ruthenium niobium oxide (RuNbO4) (P2_1/c, No. 14); r2SCAN; density of states within about 0.4 eV of the Fermi level: 0.226 states/eV per atom; energy relative to the Cmmm structure: -47.81 meV/atom
C4Ge4NbSi7 (P3m1, No. 156); PBE; density of states within about 0.4 eV of the Fermi level: 0.319 states/eV per atom